First-principles data

- As vacancy near the pseudomorphic In₀.₅Al₀.₅As/In₀.₅Ga₀.₅As(001) interface, depth in In₀.₅Al₀.₅As = 5.1 Å relative to interface 1, first-shell neighbours 2×Al, 2×In: HISS (remark: one site in one model; one charge is only metastable; includes a wider rearrangement of the stack; the same calculation in HSE06 missed its lab check) -1/-2 trap level above the In₀.₅Ga₀.₅As valence band edge 1.48 eV
- interstitial O near the interface of Al2O3 on As-terminated In0.5Ga0.5As(001), 8.6 Å into the In0.5Ga0.5As from interface 1, the upper As-terminated (001) face of In0.5Ga0.5As against Al2O3, bonded to 1 As + 1 Ga at charge 0, bonded to 2 Ga + 2 In at charge -2: HSE06 (remark: one site in one model; one charge is only metastable; its depth differs with its charge; this method missed its lab check) 0/-2 trap level above the In₀.₅Ga₀.₅As valence band edge 1.10 eV, E_CBM(In₀.₅Ga₀.₅As) − ε(0/-2) -0.58 eV, Et − Ev (0/-2), a-Al₂O₃ 5.15 eV, trap depth below the conduction band of amorphous Al₂O₃, 0/-2 transition 0.28 eV